Calculated properties

defect pyrochlore SrHfO$_3$ (stress-free) was studied in r²SCAN+rVV10 (remark: not checked against measurements; the defect-pyrochlore cell's phonons weren't tested), where its energy above the perovskite phase equals 1726.1 meV per formula unit.